Relaxed structures from a DFT study of interstitial H near the interface of Al2O3 on cation-terminated In0.5Ga0.5As(001)

They can include metastable forms and reference structures, such as a clean host or a free molecule. Learned potentials proposed many of the starting structures, and made any amorphous part.

A periodic cell (Al58As48Ga28H3In28O98, charge -1), relaxed in r2SCAN:
263
Lattice="11.849 0 0 0 11.7451 0 0.4268 0.5867 31.418" pbc="T T T"
In 6.534 5.635 0.021
In 0.475 0.112 0.068
Ga 9.102 3.135 0.095
O 7.884 10.596 0.129
Ga 2.674 3.313 0.245
In 11.435 6.615 0.272
In 6.144 0.07 0.456
Ga 2.924 9.176 0.863
Ga 8.984 9.281 0.853
As 4.395 4.749 1.517
As 7.661 1.819 1.66
As 10.269 4.715 1.656
As 7.546 7.474 1.749
As 1.694 1.674 1.83
As 1.559 7.475 1.83
As 10.561 10.783 1.887
As 4.438 10.639 2.008
In 0.065 3.231 3.128
In 5.941 3.282 3.087
Ga 9.039 0.375 3.232
Ga 3.121 6.093 3.196
Ga 8.903 6.083 3.247
In 6.019 8.977 3.292
In 0.1 9.124 3.328
Ga 3.025 0.359 3.402
As 1.708 4.648 4.637
As 7.656 10.553 4.63
As 4.481 1.809 4.723
As 10.328 1.85 4.717
As 7.541 4.644 4.698
As 4.354 7.604 4.734
As 10.315 7.579 4.679
As 1.705 10.561 4.798
In 6.06 0.262 6.149
In 0.117 6.139 6.132
Ga 8.978 9.085 6.143
In 11.912 0.328 6.179
Ga 3.059 3.231 6.167
Ga 8.941 3.239 6.195
In 6.003 6.159 6.184
Ga 3.05 9.096 6.238
As 1.692 1.776 7.638
As 4.41 4.687 7.639
As 10.342 4.699 7.621
As 1.675 7.615 7.649
As 7.602 7.654 7.633
As 4.442 10.573 7.644
As 10.325 10.56 7.613
As 7.612 1.745 7.654
Ga 3.065 0.301 9.102
Ga 8.983 0.271 9.114
In 6.01 3.229 9.124
In 11.923 3.226 9.124
Ga 3.06 6.153 9.098
Ga 8.982 6.17 9.086
In 6.013 9.112 9.148
In 11.911 9.096 9.102
As 1.669 10.576 10.538
As 10.34 1.735 10.583
As 4.427 1.752 10.583
As 1.683 4.72 10.555
As 7.636 4.705 10.562
As 4.433 7.584 10.576
As 10.342 7.606 10.576
As 7.612 10.585 10.6
Ga 3.046 3.248 12.003
Ga 3.017 9.065 11.964
Ga 8.961 9.066 12.029
In 11.94 0.274 12.074
In 6.122 0.414 12.109
Ga 8.946 3.19 12.06
In 6.067 6.153 12.093
In 11.969 6.172 12.078
As 4.423 10.543 13.311
As 1.659 1.843 13.479
As 4.399 4.698 13.483
As 10.388 4.652 13.494
As 1.661 7.697 13.548
As 10.293 10.528 13.487
As 7.667 7.616 13.585
As 7.518 2.002 13.65
Ga 3.086 0.278 14.712
Ga 8.932 0.372 14.822
Ga 3.056 6.169 14.936
In 5.976 9.179 14.89
Ga 9.112 6.101 15.027
In 11.911 3.235 15.102
In 11.798 9.052 15.051
In 5.671 3.599 15.499
As 1.626 10.72 16.19
As 4.486 1.422 16.335
As 7.482 10.784 16.29
As 4.518 7.605 16.376
As 10.385 1.546 16.468
As 7.877 4.576 16.527
As 1.768 4.7 16.463
As 10.419 7.477 16.669
H 4.811 4.675 16.801
Ga 2.91 9.073 17.391
Ga 8.747 9.102 17.469
Ga 3.073 2.894 17.608
In 6.439 6.374 17.727
In 0.44 0.481 17.998
Ga 8.959 2.788 18.008
O 1.546 8.002 18.138
In 6.093 0.381 18.265
In 0.531 6.175 18.278
O 7.372 8.144 18.353
O 1.615 2.116 18.587
O 7.862 1.5 18.919
O 4.3 3.268 18.978
H 9.732 3.612 19.069
O 2.814 10.027 19.084
O 8.752 10.145 19.111
O 3.359 5.996 19.498
O 4.364 0.673 19.617
Al 1.369 8.977 19.574
Al 4.582 4.814 19.732
Al 7.225 9.264 19.724
O 5.732 10.212 19.669
O 0.741 4.617 19.761
O 6.069 5.811 19.753
O 11.519 9.33 19.827
O 11.666 11.755 19.932
Al 1.168 2.95 20.067
Al 10.2 10.628 20.103
Al 4.06 10.763 20.138
O 11.82 6.96 20.47
Al 4.379 2.23 20.569
Al 8.033 1.474 20.735
O 11.491 2.49 20.83
O 6.29 2.195 20.899
O 2.292 8.313 20.938
Al 3.121 6.801 20.977
O 9.596 0.485 21.106
O 2.604 2.914 21.105
Al 0.487 5.51 21.239
O 7.226 8.186 21.173
Al 6.217 6.693 21.316
Al 11.032 8.338 21.327
O 4.77 4.03 21.355
O 9.619 9.539 21.406
O 8.587 3.092 21.499
Al 11.449 0.823 21.602
O 3.219 10.61 21.801
Al 10.317 3.277 21.938
Al 6.715 3.688 21.892
O 7.368 11.926 21.917
O 2.151 5.66 21.994
O 4.577 6.927 21.967
O 4.322 1.202 22.18
O 10.987 4.903 22.223
O 6.952 5.436 22.338
O 1.264 0.905 22.386
Al 3.099 4.073 22.422
O 9.92 7.388 22.465
Al 8.515 8.547 22.476
O 0.364 9.047 22.517
Al 2.182 9.24 22.458
Al 6.007 1.093 22.593
Al 9.002 11.488 22.792
Al 2.894 12.1 22.814
O 10.884 11.441 23.023
O 11.03 2.333 23.265
O 6.54 2.701 23.352
Al 10.309 6.02 23.474
O 1.632 3.739 23.607
O 2.905 8.093 23.628
O 4.186 4.746 23.686
O 8.569 9.959 23.657
Al 1.053 2.055 23.779
Al 3.832 6.553 23.775
O 7.625 7.683 23.824
Al 11.83 10.222 23.807
O 8.858 1.159 23.948
Al 7.303 5.98 24.021
O 1.812 10.324 24.068
O 8.977 5.17 24.23
O 6.189 0.461 24.37
O 2.815 1.276 24.357
O 11.776 6.352 24.436
Al 7.352 1.777 24.588
Al 1.208 5.097 24.721
O 5.294 6.802 24.726
Al 10.333 1.675 24.894
Al 8.194 8.934 25.082
Al 2.421 8.971 25.09
O 12.112 1.443 25.231
Al 5.059 4.66 25.235
O 6.822 4.789 25.239
O 2.654 5.93 25.248
O 11.042 9.55 25.23
O 6.369 9.54 25.385
O 9.491 7.561 25.551
Al 8.553 4.138 25.705
Al 11.421 7.761 25.696
O 10.252 3.351 25.79
Al 6.098 11.224 25.844
Al 3.715 1.46 25.873
Al 5.412 8.152 25.881
O 4.645 3.029 25.96
O 7.845 2.516 26.059
O 1.263 8.305 26.21
O 3.745 8.749 26.215
O 9.769 0.493 26.273
O 1.052 4.298 26.308
O 4.594 11.802 26.537
O 8.606 9.696 26.684
Al 10.303 10.499 26.687
Al 0.763 1.04 26.834
O 4.552 5.359 26.905
Al 2.638 5.101 27.012
O 11.155 6.56 27.049
O 2.417 1.485 27.119
Al 11.438 3.657 27.09
Al 9.391 6.647 27.051
O 6.58 7.471 27.079
O 12.118 11.167 27.059
O 6.968 12.042 27.203
O 8.733 5.04 27.251
Al 8.477 1.275 27.363
Al 2.616 8.088 27.595
Al 4.876 3.659 27.73
O 11.572 2.059 27.869
O 1.934 6.445 27.981
Al 7.638 8.837 28.023
Al 5.611 6.33 28.127
O 3.122 3.806 28.205
O 10.831 9.447 28.206
Al 5.432 12.096 28.348
Al 12.123 6.2 28.447
O 4.176 7.555 28.415
O 6.062 9.71 28.436
O 4.933 2.086 28.464
O 8.804 2.663 28.532
O 6.281 4.611 28.477
O 8.872 7.461 28.461
Al 12.225 10.406 28.616
Al 8.025 4.217 28.718
O 11.763 4.488 28.687
O 1.972 9.517 28.69
Al 3.1 1.949 28.753
O 9.251 12.049 28.822
O 3.726 11.895 29.142
Al 10.585 1.395 29.229
Al 5.204 8.563 29.431
Al 9.997 8.473 29.455
O 8.442 9.501 29.511
O 6.199 7.113 29.745
O 11.444 7.182 29.676
O 11.767 11.76 29.721
Al 3.035 10.469 29.763
Al 8.086 11.158 29.787
O 6.529 12.024 29.83
O 1.735 2.124 29.913
Al 0.653 3.53 30.019
O 8.338 4.75 30.431
O 10.905 2.669 30.566
O 4.191 9.379 30.587
H 4.138 3.252 30.69
O 1.503 4.648 31.063
O 10.462 8.816 31.174
O 2.148 10.778 31.248

A periodic cell (Al58As48Ga28H3In28O98, charge -1), relaxed in r2SCAN:
263
Lattice="11.849 0 0 0 11.7451 0 0.4268 0.5867 31.418" pbc="T T T"
In 6.534 5.646 0.016
In 0.48 0.135 0.06
Ga 9.105 3.152 0.092
O 7.875 10.608 0.131
Ga 2.675 3.331 0.242
In 11.45 6.611 0.269
In 6.141 0.084 0.457
Ga 8.982 9.29 0.841
Ga 2.917 9.19 0.851
As 4.397 4.758 1.513
As 7.664 1.83 1.654
As 10.269 4.724 1.657
As 7.544 7.482 1.74
As 1.696 1.686 1.825
As 1.563 7.484 1.824
As 10.559 10.794 1.873
As 4.434 10.645 2.003
In 0.061 3.232 3.123
In 5.939 3.285 3.077
Ga 9.037 0.378 3.219
Ga 3.121 6.098 3.188
Ga 8.896 6.09 3.239
In 6.013 8.977 3.282
In 0.092 9.131 3.31
Ga 3.02 0.361 3.395
As 1.708 4.648 4.627
As 7.653 10.552 4.616
As 4.479 1.81 4.712
As 10.326 1.846 4.71
As 7.538 4.643 4.688
As 4.353 7.601 4.729
As 10.312 7.584 4.666
As 1.7 10.558 4.787
In 6.053 0.253 6.131
In 0.111 6.137 6.112
Ga 8.974 9.084 6.129
In 11.904 0.318 6.168
Ga 3.056 3.227 6.156
Ga 8.938 3.236 6.18
In 5.993 6.144 6.175
Ga 3.04 9.088 6.226
As 7.607 1.737 7.634
As 1.69 1.763 7.622
As 4.4 4.676 7.639
As 10.346 4.69 7.603
As 1.661 7.607 7.636
As 7.603 7.637 7.611
As 10.321 10.55 7.609
As 4.437 10.56 7.626
Ga 3.051 0.277 9.082
Ga 8.974 0.269 9.096
In 6.005 3.206 9.11
In 11.927 3.217 9.104
Ga 3.034 6.139 9.089
Ga 8.989 6.162 9.062
In 6.004 9.082 9.116
In 11.901 9.08 9.102
As 7.63 4.702 10.53
As 4.405 7.577 10.549
As 1.659 10.564 10.533
As 4.408 1.73 10.562
As 10.344 1.729 10.563
As 1.669 4.702 10.563
As 10.341 7.576 10.574
As 7.614 10.548 10.559
In 6.048 0.297 12.041
Ga 3.031 3.215 11.998
Ga 8.994 3.242 12.008
In 6.037 6.143 12.042
Ga 2.995 9.041 11.964
Ga 8.954 9.041 12.012
In 11.936 0.268 12.07
In 11.948 6.14 12.105
As 4.377 10.508 13.347
As 1.646 1.829 13.497
As 7.64 1.815 13.479
As 4.447 4.625 13.459
As 7.602 7.611 13.529
As 10.327 10.47 13.454
As 10.344 4.655 13.555
As 1.675 7.65 13.552
Ga 3.045 11.995 14.766
Ga 8.996 11.999 14.848
Ga 3.126 6.129 14.889
In 5.939 9.127 14.91
In 5.992 3.183 15.032
Ga 9.01 6.161 15.03
In 11.884 3.197 15.134
In 11.808 9.009 15.087
As 1.687 10.61 16.231
As 4.52 1.431 16.322
As 7.435 10.774 16.271
As 1.894 4.625 16.406
As 4.483 7.528 16.385
As 10.434 1.434 16.484
As 7.706 4.531 16.514
As 10.371 7.458 16.637
H 1.301 5.54 17.44
Ga 8.738 9.102 17.417
Ga 2.858 8.916 17.578
Ga 3.123 2.848 17.651
In 6.427 6.428 17.764
Ga 8.89 2.663 17.903
In 0.581 0.357 18.061
O 1.426 7.892 18.051
In 6.091 0.348 18.286
O 7.363 8.168 18.368
O 1.635 2.118 18.592
O 7.853 1.451 18.917
O 4.393 3.318 18.939
H 9.726 3.506 18.937
O 3.261 9.971 18.961
O 8.783 10.14 19.075
In 10.22 5.721 19.151
O 3.514 6.04 19.474
O 4.381 0.726 19.614
Al 0.89 8.222 19.62
Al 7.297 9.3 19.744
O 0.648 4.638 19.798
Al 4.669 4.824 19.767
O 6.183 5.786 19.784
O 11.289 9.187 19.84
O 5.92 10.378 19.764
O 11.717 11.644 19.96
Al 1.166 2.999 20.058
Al 10.177 10.626 20.095
Al 4.168 10.787 20.139
Al 4.42 2.25 20.576
Al 8.062 1.475 20.735
O 11.857 7.041 20.712
O 11.508 2.453 20.823
O 2.245 8.302 20.828
O 6.332 2.211 20.907
Al 3.203 6.857 20.925
O 9.63 0.505 21.069
O 2.64 2.961 21.065
O 7.253 8.212 21.19
Al 0.588 5.51 21.277
Al 6.27 6.709 21.327
O 4.819 4.031 21.369
O 8.633 3.116 21.474
Al 10.934 8.439 21.485
O 9.537 9.679 21.515
Al 11.494 0.79 21.568
O 3.265 10.617 21.777
Al 10.364 3.281 21.939
Al 6.775 3.703 21.895
O 7.41 11.954 21.94
O 2.253 5.695 21.969
O 4.631 6.982 21.954
O 4.347 1.216 22.187
O 11.004 4.938 22.211
Al 2.181 9.261 22.339
O 1.294 0.925 22.378
Al 3.145 4.091 22.41
O 6.992 5.455 22.36
O 9.854 7.444 22.522
Al 8.443 8.611 22.55
O 0.363 9.135 22.531
Al 6.037 1.115 22.599
Al 9.037 11.474 22.778
Al 2.916 12.089 22.825
O 10.913 11.49 23.029
O 11.068 2.402 23.296
O 6.589 2.724 23.354
Al 10.318 6.041 23.469
O 1.65 3.781 23.575
O 2.89 8.12 23.555
O 4.211 4.776 23.676
Al 3.831 6.581 23.739
O 8.549 10.003 23.734
Al 1.076 2.086 23.767
Al 11.889 10.311 23.84
O 8.902 1.175 23.937
O 7.587 7.719 23.878
Al 7.322 6.003 24.041
O 1.868 10.393 24.043
O 8.995 5.205 24.248
O 2.836 1.322 24.348
O 6.213 0.49 24.377
O 11.787 6.388 24.417
Al 7.399 1.787 24.58
Al 1.219 5.125 24.709
O 5.274 6.819 24.734
Al 10.361 1.703 24.89
Al 2.445 9.001 25.028
Al 8.188 8.967 25.138
O 12.139 1.453 25.224
Al 5.067 4.718 25.233
O 2.664 5.961 25.229
O 11.064 9.602 25.228
O 6.835 4.823 25.259
O 6.373 9.576 25.42
O 9.503 7.607 25.562
Al 8.569 4.16 25.713
Al 11.435 7.806 25.683
O 10.268 3.377 25.797
Al 3.726 1.506 25.867
Al 5.421 8.174 25.879
Al 6.106 11.263 25.853
O 4.647 3.079 25.96
O 7.863 2.537 26.056
O 1.285 8.345 26.163
O 3.755 8.785 26.173
O 9.785 0.524 26.28
O 1.067 4.327 26.296
O 4.606 11.852 26.543
O 8.622 9.729 26.721
Al 10.318 10.534 26.695
Al 0.78 1.072 26.835
O 4.557 5.401 26.909
Al 2.65 5.137 27
O 11.178 6.6 27.038
O 2.43 1.525 27.12
Al 11.456 3.687 27.086
Al 9.412 6.677 27.054
O 6.603 7.498 27.075
O 12.13 11.201 27.065
O 6.977 12.076 27.214
O 8.758 5.068 27.255
Al 8.49 1.301 27.363
Al 2.63 8.136 27.554
Al 4.883 3.7 27.724
O 11.589 2.092 27.87
O 1.951 6.492 27.958
Al 7.66 8.856 28.047
Al 5.625 6.362 28.119
O 3.128 3.847 28.205
O 10.854 9.47 28.21
Al 12.146 6.236 28.434
O 4.194 7.608 28.38
Al 5.441 12.15 28.35
O 4.942 2.133 28.47
O 8.825 2.69 28.533
O 6.297 4.643 28.466
O 8.893 7.48 28.472
O 6.099 9.732 28.466
Al 0.392 10.438 28.617
Al 8.039 4.244 28.715
O 11.783 4.525 28.678
O 1.991 9.554 28.668
Al 3.109 1.991 28.753
O 9.256 12.073 28.827
O 3.74 11.934 29.146
Al 10.586 1.43 29.222
Al 5.211 8.589 29.429
Al 10.023 8.494 29.461
O 8.473 9.52 29.53
O 6.192 7.13 29.745
O 11.469 7.205 29.673
O 11.773 11.793 29.718
Al 3.049 10.5 29.751
Al 8.086 11.178 29.784
O 6.536 12.061 29.831
O 1.744 2.159 29.914
Al 0.659 3.562 30.014
O 8.341 4.769 30.432
O 10.911 2.701 30.561
O 4.193 9.401 30.581
H 4.14 3.271 30.688
O 1.505 4.677 31.067
O 10.477 8.818 31.186
O 2.148 10.796 31.233

A periodic cell (Al58As48Ga28H3In28O98, charge +1), relaxed in r2SCAN:
263
Lattice="11.849 0 0 0 11.7451 0 0.4268 0.5867 31.418" pbc="T T T"
In 6.536 5.642 0.019
In 0.484 0.11 0.067
Ga 9.105 3.146 0.103
O 7.892 10.594 0.145
Ga 2.677 3.322 0.247
In 11.438 6.616 0.277
In 6.146 0.064 0.466
Ga 2.929 9.163 0.857
Ga 8.993 9.278 0.867
As 4.397 4.753 1.515
As 7.661 1.819 1.657
As 10.269 4.721 1.663
As 1.696 1.675 1.828
As 1.561 7.471 1.831
As 7.546 7.474 1.751
As 10.568 10.788 1.89
As 4.433 10.633 2.007
In 0.063 3.227 3.118
In 5.937 3.278 3.073
Ga 9.036 0.377 3.223
Ga 3.118 6.089 3.19
Ga 8.896 6.081 3.245
In 6.013 8.971 3.284
In 0.102 9.122 3.318
Ga 3.02 0.356 3.395
As 1.701 4.644 4.633
As 7.651 10.552 4.621
As 4.475 1.81 4.715
As 10.321 1.853 4.713
As 7.532 4.638 4.692
As 4.346 7.603 4.731
As 10.31 7.583 4.672
As 1.7 10.558 4.795
In 6.049 0.256 6.125
In 0.107 6.137 6.111
Ga 8.972 9.086 6.123
In 11.9 0.322 6.156
Ga 3.05 3.228 6.151
Ga 8.932 3.24 6.18
In 5.987 6.147 6.164
Ga 3.041 9.091 6.225
As 7.598 1.74 7.641
As 1.68 1.768 7.623
As 4.391 4.687 7.637
As 10.33 4.702 7.613
As 1.661 7.609 7.64
As 7.593 7.643 7.609
As 4.431 10.572 7.635
As 10.315 10.56 7.607
Ga 3.042 0.293 9.073
Ga 8.966 0.273 9.086
In 5.994 3.22 9.092
In 11.915 3.224 9.088
Ga 3.032 6.147 9.085
Ga 8.97 6.178 9.058
In 6.001 9.091 9.103
In 11.9 9.092 9.077
As 7.603 4.72 10.537
As 1.65 10.574 10.53
As 10.33 1.738 10.564
As 4.39 1.761 10.562
As 1.651 4.715 10.557
As 4.406 7.591 10.559
As 10.328 7.609 10.566
As 7.603 10.557 10.566
Ga 2.995 9.064 11.941
In 6.034 0.326 12.009
In 11.925 0.277 12.05
Ga 3.008 3.242 11.988
Ga 8.971 3.253 11.979
Ga 8.952 9.065 12.006
In 6.02 6.157 12.058
In 11.926 6.164 12.065
As 4.371 10.535 13.341
As 1.633 1.834 13.487
As 7.613 1.845 13.472
As 4.382 4.673 13.485
As 10.348 4.653 13.524
As 1.661 7.667 13.528
As 10.294 10.52 13.482
As 7.639 7.607 13.552
Ga 3.056 0.291 14.742
In 5.982 9.174 14.847
Ga 8.981 0.341 14.865
Ga 3.017 6.135 14.924
In 5.937 3.202 14.985
Ga 8.997 6.075 15.011
In 11.813 9.032 15.01
In 11.9 3.231 15.098
As 1.574 10.733 16.219
As 4.473 1.491 16.337
As 4.503 7.593 16.331
As 7.448 10.807 16.268
As 10.327 1.612 16.521
As 7.625 4.561 16.496
As 1.695 4.756 16.505
As 10.35 7.491 16.609
Ga 2.902 9.094 17.357
Ga 8.777 9.186 17.445
Ga 3.007 2.931 17.587
In 6.472 6.514 17.733
In 0.399 0.523 18.028
Ga 8.824 2.882 17.999
O 1.645 7.875 18.172
In 6.084 0.373 18.253
In 0.261 6.218 18.293
O 7.436 8.205 18.349
O 1.622 2.135 18.613
H 2.935 6.795 18.634
O 7.749 1.601 18.991
O 4.241 3.352 18.954
H 9.606 3.738 19.038
O 2.886 9.954 19.085
O 8.807 10.211 19.08
O 3.415 6.261 19.296
O 4.364 0.663 19.591
Al 4.582 4.915 19.598
Al 1.454 8.914 19.593
O 6.05 5.91 19.724
Al 7.29 9.302 19.74
O 5.795 10.255 19.662
O 0.838 4.673 19.798
O 11.617 9.343 19.828
O 11.671 11.79 19.958
Al 1.211 2.986 20.103
Al 10.264 10.626 20.099
Al 4.101 10.737 20.155
O 11.616 6.918 20.374
Al 4.287 2.167 20.558
Al 8.13 1.479 20.731
O 11.517 2.522 20.831
O 2.294 8.14 20.933
O 5.979 2.707 20.984
O 9.596 0.479 21.119
Al 3.212 6.607 21.09
O 2.656 2.87 21.157
O 4.077 4.91 21.21
Al 0.395 5.566 21.249
O 7.251 8.198 21.157
Al 6.171 6.745 21.348
Al 11.033 8.341 21.316
O 9.627 9.517 21.345
O 8.634 3.08 21.512
Al 11.48 0.848 21.649
O 3.212 10.529 21.764
O 7.291 12.125 21.865
Al 10.376 3.288 21.979
Al 6.988 3.715 22.03
O 1.947 5.755 22.108
O 4.606 7.178 22.054
O 4.308 1.091 22.17
O 10.931 4.929 22.258
O 1.29 0.889 22.404
Al 2.967 4.189 22.436
O 6.892 5.459 22.363
Al 2.214 9.131 22.418
O 9.945 7.42 22.493
Al 8.527 8.55 22.462
O 0.392 9.02 22.5
Al 5.946 1.161 22.701
Al 9.025 11.524 22.81
Al 2.873 11.975 22.87
O 10.895 11.409 22.993
O 11.053 2.275 23.246
O 6.61 2.712 23.425
Al 10.264 6.064 23.543
O 1.61 3.736 23.631
O 8.546 9.993 23.604
O 4.193 4.744 23.678
O 2.882 8.085 23.683
Al 1.124 2.027 23.816
O 7.643 7.711 23.81
Al 11.862 10.211 23.782
Al 3.867 6.59 23.851
O 8.88 1.163 23.961
O 1.856 10.365 24.022
Al 7.19 6.048 24.089
O 8.909 5.186 24.223
O 6.197 0.461 24.4
O 2.836 1.246 24.374
O 11.766 6.362 24.46
Al 7.387 1.742 24.661
Al 1.207 5.125 24.732
O 5.368 6.838 24.729
Al 10.357 1.69 24.924
Al 2.435 9.024 25.102
Al 8.207 8.958 25.065
O 12.13 1.45 25.247
Al 5.042 4.564 25.239
O 11.061 9.561 25.207
O 6.791 4.77 25.256
O 2.678 5.929 25.257
O 6.393 9.551 25.383
O 9.51 7.559 25.525
Al 8.541 4.155 25.706
Al 11.443 7.777 25.703
O 10.266 3.378 25.764
Al 3.71 1.423 25.91
Al 5.434 8.179 25.916
Al 6.104 11.213 25.882
O 4.651 2.972 25.974
O 7.872 2.526 26.098
O 1.279 8.336 26.209
O 3.765 8.774 26.211
O 9.78 0.505 26.281
O 1.061 4.313 26.315
O 4.594 11.772 26.562
O 8.63 9.704 26.665
Al 10.326 10.508 26.688
Al 0.762 1.05 26.863
O 4.565 5.33 26.888
Al 2.649 5.1 27.029
Al 9.405 6.659 27.045
O 2.418 1.477 27.146
Al 11.441 3.678 27.092
O 11.169 6.583 27.056
O 6.615 7.465 27.072
O 12.127 11.169 27.057
O 8.748 5.05 27.249
O 6.978 12.06 27.208
Al 8.495 1.28 27.396
Al 2.628 8.097 27.592
Al 4.888 3.65 27.75
O 11.564 2.077 27.869
O 1.945 6.456 27.98
Al 7.66 8.842 28.02
Al 5.636 6.319 28.113
O 3.135 3.804 28.215
O 10.841 9.456 28.203
O 4.202 7.549 28.377
O 6.068 9.704 28.403
Al 5.439 12.091 28.375
O 4.943 2.08 28.482
O 6.299 4.605 28.473
Al 12.135 6.212 28.455
O 8.89 7.473 28.454
O 8.84 2.675 28.552
Al 12.235 10.412 28.62
Al 8.046 4.227 28.726
O 11.769 4.502 28.691
O 1.984 9.521 28.683
Al 3.108 1.951 28.78
O 9.26 12.057 28.837
Al 10.585 1.421 29.242
O 3.734 11.899 29.164
Al 5.216 8.559 29.414
Al 10.01 8.48 29.459
O 8.45 9.507 29.507
O 6.21 7.111 29.732
O 11.457 7.196 29.68
O 11.777 11.775 29.714
Al 3.042 10.465 29.766
Al 8.104 11.161 29.807
O 6.54 12.009 29.84
O 1.734 2.135 29.923
Al 0.655 3.544 30.031
O 8.346 4.763 30.437
O 10.911 2.684 30.579
O 4.199 9.367 30.575
H 4.137 3.254 30.691
O 1.507 4.664 31.069
O 10.464 8.819 31.18
O 2.148 10.765 31.248
